formula & space group & system & theory & remark & result \\
\hline
LaNaTe2 & No. 166 & - & PBEsol & - & cell volume per atom 33 A^3/atom \\
Ag2Sb2O7 & No. 12 & - & N12 & doubtful: it relaxed to a cell whose proportions differ from the given one's by over 8% & formation energy from the elements -0.8 eV atom⁻¹ \\
Nb6RhAu & Pm-3 & - & rSCAN & - & DOS near E_F (about ±0.2 eV) 0.932 states/eV per atom \\
Rb2PbCd2S4 & C2/m & - & HLE17 & - & theoretical band gap 2.4 eV \\
SnSi2 & I-4m2 & - & HSE06 & - & theoretical lowest direct bandgap 0.868 eV \\
NiZrHfS4 & No. 8 & ε_biax = +1% in the (001) plane & PBEsol & - & cell volume per atom 19 A^3/atom \\
CdSn4Se5 & No. 79 & in the unit cell of Sn4GeSe5 & r2SCAN & - & theoretical lowest direct bandgap 0.489 eV \\
Tl2PtBr5F & I4mm & - & r2SCAN & - & mass density 6.436 g/cm3; mean nearest-neighbour (NN) spacing 2.596 Å; cell length a 7.291 Å; lattice parameter c 9.924 Å; average distance from the F site to the atoms in its nearest-neighbour shell 1.990 Å \\
CdN6 & No. 5 & at 10 GPa & r2SCAN & without LO-TO splitting & maximum zone-center phonon frequency (no LO-TO splitting) 2227 1/cm \\
ordered ScTe0.5Se0.5 & No. 187 & - & PET-OMat-S (machine-learned potential) & - & cell volume per atom 23 A^3/atom \\
MgHgZn2O4 & Pmm2 & - & PET-OMAD-S+D3(BJ) (machine-learned potential) & without LO-TO splitting & maximum zone-center phonon frequency (no LO-TO splitting) 561 1/cm \\
ordered SrGa1.5Al2.5 & No. 115 & - & optB88-vdW & doubtful: it includes the strain energy of another functional's geometry & formation energy from the elements -0.4 eV atom⁻¹ \\
Pb2MgS2Se & P-3m1 & - & OFR2 & - & directionally averaged hole effective mass (harmonic mean) 0.249 mₑ \\
HfSnSiGeO7 & No. 1 & -3.6% strain along [001], no Poisson relaxation & r2SCAN & - & mean nearest-neighbour (NN) spacing 1.756 Å; shortest O–X distance (X in the first shell) 1.624 Å; largest O–ligand distance in the first coordination shell 1.766 Å \\
Y2Ag3 & I4/mmm & on the lattice of Sc2Ag3 & LDA & - & DOS near E_F (about ±0.2 eV) 0.618 states/eV per atom \\
Cr3N & No. 182 & ε_biax = -4.5% in the (0001) plane & HSE12s & - & DOS near E_F (about ±0.2 eV) 0.572 states/eV per atom; total energy per atom referenced to zero strain 69.89 meV per atom; avg. in-plane stress (+ = tension) -27.50 GPa \\
ScAsSe3 & No. 11 & - & GLLB-SC & doubtful & m_e* 0.21 mₑ \\
ZrRhSb & F-43m & - & r2SCAN & - & lowest ω_opt(Γ) (< 0 if imaginary) 183.9 1/cm; mean κ_lat (T = 300 K) 19.78 W/(m K); κ_l,avg (300 K, no isotope scattering) 20.58 W/(m K) \\
PtMo2Ta & No. 40 & - & PET-MAD-S 1.6 (machine-learned potential) & - & transverse elastic wave velocity in the polycrystal 2.326 km s⁻¹; elastic Debye temperature θ_D 308.2 K \\
Ca3AsIBr2 & No. 123 & - & DSH & - & theoretical band gap 3.0 eV \\
InAu2Ni & No. 123 & in the unit cell of PdAu2In & LDA & - & DOS near E_F (about ±0.2 eV) 0.601 states/eV per atom; Fermi-surface average of v_F 5.002 10⁵ m/s; largest atomic spin magnetic moment 0.000 Bohr magnetons \\
HgCa2F6 & No. 71 & ε_biax = -2.4% in the (001) plane & PET-MAD-S 1.6 (machine-learned potential) & - & cell volume per atom 13 A^3/atom \\
Cu2Mg2Cd & No. 139 & - & optB88-vdW & - & lowest ω_opt(Γ) (< 0 if imaginary) 66.11 1/cm \\
Pb3CdS2Se2 & R3m & - & r2SCANh+SOC & - & cell volume per atom 26 A^3/atom \\
ZrSi2C3 & No. 44 & -3% strain applied along the [010] axis & HSE06 & - & theoretical lowest direct bandgap 1.260 eV; total energy per atom referenced to zero strain 7.513 meV per atom; longitudinal stress in uniaxial tension (+) or compression (−) -6.680 GPa \\
AuCs4Cl3 & No. 221 & - & r2SCAN & - & formation energy from the elements -1.8 eV atom⁻¹ \\
Ga2AgLiSe4 & No. 82 & - & MACE-MPA-0 (machine-learned potential) & - & C44 23.70 GPa; Voigt-Reuss-Hill Poisson ratio ν_VRH 0.310; polycrystalline P-wave velocity 3.567 km s⁻¹; transverse elastic wave velocity in the polycrystal 1.871 km s⁻¹; elastic Debye temperature θ_D 213.0 K \\
BiCd6Ba2Sb & No. 38 & - & vdW-DF2 & - & DOS near E_F (about ±0.2 eV) 0.219 states/eV per atom \\
CuAuSrGe2 & No. 119 & - & HSE12 & - & cell volume per atom 20 A^3/atom \\
Au4ScZr3 & No. 107 & - & PBEsol & doubtful: the cell and its end members may not have kept one structure & ΔE_mix vs. P4/nmm ZrAu and P4/nmm ScAu 10.09 meV per atom \\
BeMgGeSiAs4 & No. 82 & - & LDA & - & m_e* 0.32 mₑ \\
CdSc2S4 & P-42m & - & PET-OMat-S (machine-learned potential) & without LO-TO splitting & maximum zone-center phonon frequency (no LO-TO splitting) 333 1/cm \\